HfZr2TiN4 (P4mm), (110) surface, 4.5 Å film
functional: DFT (r2SCAN)
surface energy: 1.55 J/m2